Computed values

1. NaCl-type TmN (100)/hexagonal WSe2 (0001) junction: r²SCAN+rVV10 with HSE06 band edges (remark: 4f levels left out) VBM of TmN relative to WSe2 0.737 eV, CBM of TmN relative to WSe2 0.256 eV
2. hexagonal Nd2O3 (0001)/cubic Si (111) junction: r²SCAN+rVV10 with HSE06 band edges (remark: 4f levels left out) VBM of Nd2O3 relative to Si -3.62 eV, CBM of Nd2O3 relative to Si 0.539 eV
3. rhombohedral RbIO3 (11-20)/cubic Ge (110) junction, fit 2: r²SCAN+rVV10 with HSE06 band edges VBM of RbIO3 relative to Ge -3.21 eV, CBM of RbIO3 relative to Ge -0.293 eV
4. cubic SrS (100)/tetragonal Ga2AsP (100) [zincblende (110)] junction: r²SCAN+rVV10 with HSE06 band edges VBM of SrS relative to Ga2AsP -1.32 eV, CBM of SrS relative to Ga2AsP 0.335 eV
5. cubic Ge (110)/cubic ZnGa2O4 (110) junction, fit 2: r²SCAN+rVV10 with HSE06 band edges VBM of Ge relative to ZnGa2O4 3.65 eV, CBM of Ge relative to ZnGa2O4 -0.0944 eV
6. NaCl-type HoN (100)/rhombohedral BaSnF6 (11-20) junction: r²SCAN+rVV10 with HSE06 band edges (remark: 4f levels left out) VBM of HoN relative to BaSnF6 6.31 eV, CBM of HoN relative to BaSnF6 -0.616 eV
7. B1 KF (100)/orthorhombic perovskite YScO3 (100) junction: r²SCAN+rVV10 with HSE06 band edges VBM of KF relative to YScO3 -3.31 eV, CBM of KF relative to YScO3 -1.22 eV
8. orthorhombic PdSe2 (001)/cubic Ge (110) junction, fit 2: r²SCAN+rVV10 with HSE06 band edges VBM of PdSe2 relative to Ge -0.136 eV
9. P21/m In6S7(100) on F-43m ZnSe(110): r²SCAN+rVV10 with HSE06 band edges VBM of In6S7 relative to ZnSe 0.894 eV, CBM of In6S7 relative to ZnSe -0.742 eV
10. Ia-3 La2O3(110) on Fd-3m MgAl2O4(110): r²SCAN+rVV10 with HSE06 band edges VBM of La2O3 relative to MgAl2O4 1.30 eV, CBM of La2O3 relative to MgAl2O4 -1.06 eV
11. hexagonal CdSe (10-10)/cubic Li2Se (111) junction: r²SCAN+rVV10 with HSE06 band edges VBM of CdSe relative to Li2Se 0.359 eV, CBM of CdSe relative to Li2Se -1.86 eV
12. SnSe (010) [Cmcm]/trigonal Ge2Sb2Te5 (0001) junction: r²SCAN+rVV10 with HSE06 band edges VBM of SnSe relative to Ge2Sb2Te5 0.154 eV, CBM of SnSe relative to Ge2Sb2Te5 0.311 eV